Calculated properties

## PdAu12Ag3 (P4/mmm)
DFT-r2SCAN results
density of states within about 0.4 eV of the Fermi level: 0.294 states/eV per atom

## BiNiZr (No. 216)
DFT (LDA) results
density of states within about 0.4 eV of the Fermi level: 0.714 states/eV per atom

## Sc$_{3}$Se$_{2}$ (No. 62), $\mathrm{Zr_{Sc}}$ (site 2 of 3), on 1 of 24 sublattice sites
DFT-HSE06 results
density of states within about 0.4 eV of the Fermi level: 0.383 states/eV per atom

## MoNbS$_{8}$Sn$_{2}$ (No. 25)
HISS+SOC results
density of states within about 0.4 eV of the Fermi level: 0.252 states/eV per atom

## CrNi14Cu (P4/mmm), neutral Ni vacancy (site 2 of 5), 32-atom cell
DFT-r2SCAN results
density of states within about 0.4 eV of the Fermi level: 1.129 states/eV per atom
spin polarisation near the Fermi level: -45.27 %
net spin moment of the cell: 22.81 μB
largest spin moment on one atom: 2.644 μB

## Mn5Si3-type Si$_{3}$Y$_{5}$, $\mathrm{Pd_{Y}}$ (8-fold site), x_Pd = 5%
SG4 results
density of states within about 0.4 eV of the Fermi level: 0.656 states/eV per atom

## C$_{2}$N$_{2}$Nb$_{3}$Ta$_{5}$ (No. 156), $\mathrm{Sb_{Nb}}$ (site 1 of 3), on 1 of 12 sublattice sites
HISS results
density of states within about 0.4 eV of the Fermi level: 0.314 states/eV per atom

## MgNY$_{2}$ (No. 194), $\mathrm{V_{Mg}}^{0}$, 32-atom simulation cell
DFT-r2SCAN results
density of states within about 0.4 eV of the Fermi level: 0.816 states/eV per atom

## Ca2Ir2Al3 (C2/m), neutral Ca vacancy, 28-atom cell
OFR2 results
density of states within about 0.4 eV of the Fermi level: 0.479 states/eV per atom

## Au$_{3}$BiMg$_{4}$ (No. 166), $\mathrm{Pt_{Au}}$ (8-fold site), x_Pt = 8.33%
DFT-r2SCAN results
density of states within about 0.4 eV of the Fermi level: 0.267 states/eV per atom

## Sn4SbAs2 (I-42m), Cd substituting for Sb, 1 in 5
DFT-HSE06 results
density of states within about 0.4 eV of the Fermi level: 0.204 states/eV per atom

## HfMg$_{2}$Pd$_{9}$ (No. 123), $\mathrm{Cd_{Mg}}$, on 1 of 4 sublattice sites
BEEF-vdW results
density of states within about 0.4 eV of the Fermi level: 0.798 states/eV per atom

## L12 Ni$_{3}$Sn, $\mathrm{Ca_{Ni}}$, x_Ca = 16.7%
optB86b-vdW results
density of states within about 0.4 eV of the Fermi level: 0.806 states/eV per atom

## Al$_{2}$Si$_{2}$Sr$_{3}$ (No. 71), $\mathrm{Sn_{Si}}$, x_Sn = 10%
DFT-r2SCAN results
density of states within about 0.4 eV of the Fermi level: 0.287 states/eV per atom

## Be$_{2}$Nb$_{3}$ (No. 127), vanadium atom occupying a niobium lattice site (12-fold site), on 1 of 18 sublattice sites
DFT-PBEsol results
density of states within about 0.4 eV of the Fermi level: 0.915 states/eV per atom

## AgMg$_{6}$Rh (No. 12), $\mathrm{Au_{Mg}}$ (13-fold site), on 1 of 24 sublattice sites
DFT-PBEsol results
density of states within about 0.4 eV of the Fermi level: 0.352 states/eV per atom